Task: estimate the r2SCAN result for S substituting for Sc at the coincidence interface of Al3Sc(111) with Ti-terminated TiN(111) (one solute atom per 0.87 nm², matched at 1:4 surface cells, rotated by 0°, TiN strained by -3.4% and -3.4%) (remark: this method missed its lab check; an idealized interface, with no sites tried inside the TiN; the conductor would break within itself first).
Answer: Rice-Wang embrittlement energy per solute atom, signed negative for embrittlers and positive for cohesion enhancers, solute ending up on the Al₃Sc fracture surface 0.07 eV and change in Griffith work of interfacial separation due to the solute, per unit area, solute on the Al₃Sc free surface after cleavage 0.01 J m-2

Task: estimate the rev-vdW-DF2//r2SCAN+rVV10 result for the reaction O-H* + SiH3Me → O-SiH2Me* + H2 (SiH3Me = methylsilane) on amorphous Si₂N₂O slab bearing NH₂ (1.7 nm⁻²), OH (3.4 nm⁻²) and NH (3.4 nm⁻²) (1.18 nm² cell) (remark: r2SCAN+rVV10 missed its lab check on barriers; its edge-sharing tetrahedra may be unusually reactive; one patch of a glass that a learned potential made; the slab has a lower form).
Answer: ΔE‡ (from the adsorbed state) 1.33 eV and E_TS relative to the separated reactants 0.98 eV

Task: estimate the RPBE ΔSCF on r2SCAN+rVV10 geometries result for a C atom (bonded to 3 H and O) of intact adsorbed MeOH on clean C54-TiSi₂(001) (coverage 0.64 per nm²) (remark: not checked against measurements; the thin slab distorts; the surface is metastable, as it has a lower form).
Answer: core-level C 1s binding-energy shift (relative to C bonded to 3 H and O in gaseous MeOH, after adding the adsorbate-free surface's work function) -1.51 eV

Task: estimate the r2SCAN+rVV10 result for a Ga atom (in C4H10Ga; bonded to 2 C, and to 4 W of the surface) of reacted GaEt3 (split into C4H10Ga (on W) and C2H5 (on W)) on bare W(110) surface (coverage 0.88 per nm²) (remark: other products may be lower).
Answer: shortest Ga–C bond length 1.99 Å, largest bond length d(Ga–C) 2.06 Å, length of the shortest bond from gallium to surface tungsten 2.61 Å, longest adsorbate–surface Ga–W bond 3.02 Å and vertical distance above the highest heavy atom of the adsorbate-free surface 2.1 Å

Q: What does transition-state theory on r2SCAN+rVV10 give for the reaction B-N + H2O → B-OH + H-N of one molecule with one B-N bond in a-SiBCN (8 at.% H, Si₂₈B₂₄N₅₄C₈H₁₀ supercell) (at one 1.46 Å bond picked for a low transition state, with the attacked B bonded to 2 N and 1 C, and the leaving N to 1 B and 2 Si at angles of 109° and 114° to the bond) (remark: not checked against measurements; the glass is a bond-switching model; this glass's gap and easiest reactions may be those of defects; may be several orders of magnitude too high; the attacked bond doesn't fully break; no tunnelling or back reaction)?
A: The log10 of the rate constant in s⁻¹ from the pre-reaction complex at 25 °C is -1.4 and the reaction rate per bond at 25 °C in equilibrium with a gas reservoir at 1 bar (log10 of the value in s⁻¹) is -1.4.

Q: What does HSE06 on r2SCAN geometries give for an O atom (bonded to 2 In, 1 Ga and 1 Zn; 2.96 Å from the defect) at an O vacancy (charge +2; the missing O was bonded to 1 In, 1 Ga and 2 Zn; nearest metals Zn at 2.1 Å, Zn at 2.2 Å, Ga at 2.2 Å, In at 2.3 Å and Ga at 2.9 Å) in amorphous phase of InGaZnO₄ (3 K/ps quench) (remark: such values missed their lab check; a learned potential made the glass)?
A: The ¹⁷O C_Q is -2.35 MHz.

Task: estimate the r2SCAN ΔSCF on r2SCAN+rVV10 geometries result for a C atom (in CH2O; bonded to 2 H and O, and to O of the surface) of reacted HCHO (turned into CH3O2 (with OH from the slab, on Hf)) on OH-terminated amorphous HfO₂ (6.7 OH nm⁻²) (coverage 0.84 per nm²) (remark: not checked against measurements; one small patch, and a learned potential made the glass; other products may be lower).
Answer: C 1s core-electron binding energy shift (ΔCEBE) relative to C attached to 2 H and O in an isolated HCHO molecule -2.71 eV, initial-state part of the C 1s shift (relative to C bonded to 2 H and O in gaseous HCHO) -0.63 eV and final-state (screening) part of the C 1s shift (relative to C bonded to 2 H and O in gaseous HCHO) -2.08 eV

Q: What does RPBE on rescaled r2SCAN geometries give for a free-standing [110] NW (diameter 1.15 nm) of Cu (Fm3̄m) (23 atoms per repeat)?
A: The electronic density of states at the Fermi energy, N(E_F) is 0.295 states/(eV atom).

Q: What does harmonic transition-state theory on rev-vdW-DF2 give for the dissociation of Ru(cyclo[CCHCHCHCHCH])(CHD)* into Ru(CHD)* and cyclo[CCHCHCHCHCH]* on the Ru(0001) surface (chd: 1,3-cyclohexadiene) (remark: this method missed its lab check on barriers)?
A: The log10 of the forward rate constant in s⁻¹ at 200 °C is 7.6, the log10 of the forward rate constant in s⁻¹ at 300 °C is 8.5, the log10 of the forward rate constant in s⁻¹ at 400 °C is 9.2 and the log10 of the site-normalized backward rate constant in s⁻¹ at unit coverages, 300 °C is 10.1.

Task: estimate the harmonic transition-state theory on rev-vdW-DF2 result for BH₂Cl* dissociation to BHCl* + H* at the (111) surface of nickel (remark: this method missed its lab check on barriers).
Answer: log10 of the forward rate constant in s⁻¹ at 200 °C 12.6, log10 of the forward rate constant in s⁻¹ at 300 °C 12.8, log10 of the forward rate constant in s⁻¹ at 400 °C 13.0, log10 of the site-normalized backward rate constant in s⁻¹ at unit coverages, 300 °C 9.4 and log10 of the reactive sticking coefficient at 300 °C 0.0

Q: What does r2SCAN ΔSCF on HSE06 geometries give for an O atom (bonded to 3 Al at 1.78 to 1.94 Å; 3.5 Å from the defect's centre; 3.7 Å into the amorphous Al2O3 from the interface) at an O vacancy (charge 0; 4.4 Å into the amorphous Al2O3 from the interface) in a stack of a-Al₂O₃/a-SiO₂ stack (remark: atoms' shifts narrowly missed their lab check; one small model of the interface; includes a wider rearrangement of the stack; atoms move off their sites)?
A: The O 1s CLS vs. mean BE inside defect-free a-Al₂O₃ is 0.23 eV.

Task: estimate the rev-vdW-DF2//r2SCAN+rVV10 result for the reaction HCl(g) → Cl(surface) + 1/2 H2(g) on bare InP(110) following chlorine adsorption, 12.2 × 10¹⁴ cm⁻² Cl added (1.47 nm² cell) (remark: r2SCAN+rVV10 missed its lab check on metals; a rebuilt layer, which a real surface needn't reach).
Answer: average ΔE of reaction over the coverage range from zero to the present coverage -0.72 eV

Q: What does CCSD(T)//ωB97X-D3(BJ) give for the gas-phase ion-pair formation e⁻ + TeO2(OH)2 → TeO2(OH)⁺ (rearranged) + OH⁻ + e⁻ (remark: not checked against measurements)?
A: The thermochemical onset at 0 K is 10.51 eV.

Task: estimate the ωB97M-V//r2SCAN+rVV10 result for dicarbonyl(cyclopentadienyl)cobalt adsorbed on methylated a-SiO₂ (SiOCH model) with 2.8 Si-CH₃ and 1.4 OH per nm² (1.45 nm² cell) (remark: not checked against measurements; one patch of a glass that a learned potential made; the slab may have a lower form).
Answer: energy change on adsorption of the intact molecule (negative if bound) -0.81 eV

Task: estimate the RPBE//rev-vdW-DF2 result for the step in which adsorbed Rh(CH₃)F₅ and adsorbed H react to give adsorbed RhF₅ and adsorbed CH₄ on Rh(111) (remark: the saddle is only one stage's, and another may be higher; a much lower path may exist; DFT didn't follow the whole path).
Answer: reaction barrier referenced to the separately adsorbed reactants 1.53 eV

Q: What does r2SCAN give for one H atom captured by the Hf monovacancy in HfC (Fm3̄m) (H next to 5 Hf, host C displaced off the lattice sites, including the vacancy's formation, H taken from H2 gas, removed Hf referred to the pure element) (remark: not checked against measurements)?
A: The E_sol (no ZPE) is 7.94 eV and the ZPE-corrected solution energy is 7.96 eV.